First-principles data

r2SCAN predicts that Cl on the Si site at the (131) twin boundary in C54 TiSi2 (substituting on the most open Si site, one solute atom per 0.73 nm², with a the shortest axis and c the longest) (remark: not checked against measurements) has a segregation energy from a substitutional site in bulk TiSi2 (negative if bound) of -0.02 eV. PBEsol gives RhAl (CsCl prototype), Σ3 (111)[1-10] symmetric tilt grain boundary, Ti on Al site (one segregated atom for every 0.61 nm² of boundary) (remark: not checked against measurements; the fracture surfaces are metastable) a Rice-Wang change in the work of separation per solute atom (negative if embrittling) (solute at its most stable site on either fracture surface) of -0.46 eV. ωB97M-V//r2SCAN+rVV10 gives a full inhibitor layer of 1-octanethiol (bound by OctSH + NH2* → C8H17S* + NH3) on amorphous Si3N4, surface groups: 4.3 NH2/nm² + 4.3 NH/nm² (inhibitor coverage 3.4 nm⁻² (molecules), 1.16 nm² cell) (remark: r2SCAN+rVV10 missed its lab check on layers' densities and losses; one patch of a glass that a learned potential made; the slab has a lower form; this layer may not form) a mean reaction energy per molecule of -0.59 eV and a reaction energy of putting back the most weakly held molecule of -0.62 eV. rev-vdW-DF2 gives EtSH adsorbed on TiN(111), with a full layer of O in the places of the next N (coverage 1.08 per nm², intact) (remark: not checked against measurements; an idealized termination) an adsorption energy (negative if bound) of -0.39 eV. DD-PBE0 predicts that interstitial O in amorphous Ga-Zn oxide (Ga:Zn = 1:5) (at a site where it rests at charge 0 as a peroxide ion, with O bonded to Ga at 1.93 Å, Zn at 2.03 Å, Zn at 2.18 Å, and O bonded to Zn at 2.07 Å, Ga at 2.25 Å) (remark: a learned potential made the glass; not checked against measurements, and a related check on crystals missed; a single hole may be bound too weakly; one site in one model) has a transition level below conduction band (0/-1) of 1.56 eV, a transition level below conduction band (-1/-2) of 1.81 eV, a transition level above valence band (0/-1) of 2.03 eV and a transition level above valence band (-1/-2) of 1.78 eV. harmonic transition-state theory on r2SCAN+rVV10//rev-vdW-DF2 predicts that the decomposition of CHCHCHCC* to CHCHCH* + C2* on Si-terminated CoSi2(111) with an overlayer of 16.1 Si atoms nm⁻² (1.12 nm² of surface per periodic cell) (remark: the same calculation in rev-vdW-DF2 missed its lab check on clean surfaces' barriers; the surface itself rearranges) has a log10 of the forward rate constant in s⁻¹ (200 °C) of -5.0, a log10 of the forward rate constant in s⁻¹ (300 °C) of -1.7 and a log10 of the forward rate constant in s⁻¹ (400 °C) of 0.5. rev-vdW-DF2 predicts that NH2 adsorbed on Ru(0001) precovered with 1.3 dmbd per nm² (1.59 nm² cell, dmbd: 2,3-dimethylbutadiene) has a net Bader charge on the adsorbate of -0.35 e, a work function change on adsorption of -0.24 eV and a highest harmonic wavenumber of the adsorbate of 3405 cm-1. transition-state theory on RPBE//r2SCAN+rVV10 predicts that the reaction O-AlMe(OiPr)* + O3 → O-Al(OiPr)(OOOMe)* (oxidant's insertion; following O-H* + AlMe2(OiPr) → O-AlMe(OiPr)* + CH4; the grafted Al is bonded to one O and one OH of the surface) on α-cristobalite SiO2(101) with 4.9 single Si-OH groups per nm² (cell cross-section 1.63 nm² parallel to the surface) (remark: not checked against measurements; a barrierless path may exist; a lower path may exist; one determinant describes ozone poorly) has a log10 of the rate of crossing the barrier in s⁻¹ (from the gas at 1 Torr, per free site, 100 °C) of -2.4, a log10 of the rate of crossing the barrier in s⁻¹ (from the gas at 1 Torr, per free site, 200 °C) of -1.5, a log10 of the rate of crossing the barrier in s⁻¹ (from the gas at 1 Torr, per free site, 300 °C) of -0.8 and a log10 of the rate of crossing the barrier in s⁻¹ (from the gas at 1 Torr, per free site, 400 °C) of -0.3.